Simulation summary

When a Ga atom (bonded to 4 O; 3.49 Å from the defect) at an O vacancy holding one H (charge -1; as H on metal; the missing O was bonded to 3 Ga; nearest metals Ga at 1.6 Å, Ga at 1.7 Å, Ga at 2.2 Å, Zn at 3.3 Å and Ga at 3.5 Å) in amorphous Ga-Zn oxide (Ga:Zn = 2:1) is calculated with HSE06 on r2SCAN geometries (remark: such values missed their lab check; a learned potential made the glass; metals trap two of the electrons), the C_Q (e²qQ/h) of ⁷¹Ga is 31.7 MHz.
When a Ga atom (bonded to 5 O at 1.86 to 2.03 Å) in amorphous indium gallium zinc oxide with an atomic ratio of In:Ga:Zn = 1:4:1 (quenched, defect-free, sample ID 4) is calculated with HSE06 on r2SCAN geometries (remark: such values missed their lab check; a learned potential made the glass), the C_Q (e²qQ/h) of ⁷¹Ga is -11.7 MHz.
When a Ga atom (bonded to 5 O at 1.85 to 2.07 Å) in amorphous In-Ga oxide (In:Ga = 1:5) (defect-free, quenched sample 8) is calculated with r²SCAN (remark: such values missed their lab check; a learned potential made the glass), the C_Q (e²qQ/h) of ⁷¹Ga is -14.4 MHz and the EFG asymmetry parameter η is 0.41.
We ran HSE06 on r2SCAN geometries on a Ga atom (bonded to 5 O; to 4 O without the defect; 2.59 Å from the defect) at interstitial H (charge -1; as a hydroxyl; nearest metals Ga at 2.4 Å, Ga at 2.6 Å, Ga at 2.6 Å, Ga at 2.7 Å and Ga at 2.8 Å) in Ga₂O₃ in the amorphous phase (remark: such values missed their lab check; a learned potential made the glass; metals trap two of the electrons; includes a lasting rearrangement of the glass) and found that its C_Q (e²qQ/h) of ⁷¹Ga is 17.5 MHz.